Calculations on monoclinic Ga₂CdTe₂Se₂ [C2, #5] with GW (G₀W₀@r2SCAN) yield a theoretical E_g of 2.19 eV.

With HSE, we obtain for tetragonal WO₃ [P4/nmm, #129] (-3.6% biaxial strain in the (100) plane, other dimensions held) a theoretical E_g of 1.81 eV. Measurements on unstrained WO3 (phase not stated) find a band gap of 2.8 eV (indirect, approximate).

Calculations on tetragonal CdMgSeS [I4₁md, #109] with vdW-DF2 yield a theoretical E_g of 0.27 eV.

Calculations on orthorhombic GeSn₃O₄ [Amm2, #38] with HSE yield a theoretical E_g of 0.57 eV.

With HSE, we obtain for tetragonal Cd₅STe₄ [I4̄, #82] (+2.25% shear strain between [001] and [110]) a theoretical E_g of 1.49 eV.

Calculations on MgCaZn3O5 [Imm2] with DD-r2SCANH yield a theoretical E_g of 4.27 eV.

With LDA, we obtain for tetragonal SnNbHf [I4mm, #107] a theoretical E_g of 0.00 eV.

With LDA, we obtain for trigonal Hg₅PbS₂Te₄ [P3m1, #156] a theoretical E_g of 0.00 eV.